Q: What does DSH give for BiTaK₂O₆ (space group Fm3̄m, cubic)?
A: The calculated lowest direct bandgap is 2.840 eV.